Simulation summary

According to SevenNet-l3i5 (machine-learned potential), the (001) surface of W2Re in Fmmm (19.9 Å film) has a surface formation energy of 3.20 J m⁻². At the PBE level, MnFe2(001) in Fmmm (18.1-Å-thick slab) shows a surface formation energy of 2.50 J m⁻².